Computed values

4H-SiC, W at the Si position (W_Si), at a cubic (k) Si lattice site, total spin moment 1 μB in the +1 charge state and 2 μB in the 0 charge state by hybrid DFT (HSE06) (remark: such values missed their lab check) → E_rel (q = +1, from the q = 0 geometry) 0.34 eV, Huang–Rhys factor in charge state +1, starting from the geometry of charge state 0 5.4, ħΩ (charge +1, +1/0 configuration coordinate) 53 meV, E_rel (q = 0, from the q = +1 geometry) 0.32 eV, Huang–Rhys factor in charge state 0, starting from the geometry of charge state +1 5.3, ħΩ (charge 0, +1/0 configuration coordinate) 52 meV
monoclinic HfO2, Ru at the Hf position (Ru_Hf), spin magnetic moments of 0 and 1 μB in charge states -2 and -3, respectively by hybrid DFT (HSE06) (remark: a lower electronic state was found; one charge is never the lowest (negative U); such values missed their lab check) → E_rel (q = -2, from the q = -3 geometry) 2.61 eV
diamond cubic Si (Fd-3m), Ga on Si's site next to interstitial C, net spin 1 μB at charge 0 and 0 μB at charge -1, in a metastable form at charge 0 by hybrid DFT (HSE06) (remark: such values missed their lab check) → E_rel (q = 0, from the q = -1 geometry) 0.11 eV, Huang–Rhys factor in charge state 0, starting from the geometry of charge state -1 3.7, ħΩ (charge 0, 0/-1 configuration coordinate) 28 meV, E_rel (q = -1, from the q = 0 geometry) 0.11 eV, Huang–Rhys factor in charge state -1, starting from the geometry of charge state 0 3.7, ħΩ (charge -1, 0/-1 configuration coordinate) 29 meV
zinc-blende Si0.5Ge0.5 (F-43m), N at the Si position (N_Si), alloy with ordered site occupancy, spin-only moment 1 μ_B at charge state 0, 0 μ_B at charge state -1, higher-energy metastable configuration at charge state -1 by DD-r2SCAN (remark: the same atoms are lower as another defect; such values missed their lab check) → E_rel (q = 0, from the q = -1 geometry) 0.04 eV, Huang–Rhys factor in charge state 0, starting from the geometry of charge state -1 1.3, ħΩ (charge 0, 0/-1 configuration coordinate) 27 meV, E_rel (q = -1, from the q = 0 geometry) 0.04 eV, Huang–Rhys factor in charge state -1, starting from the geometry of charge state 0 1.3, ħΩ (charge -1, 0/-1 configuration coordinate) 27 meV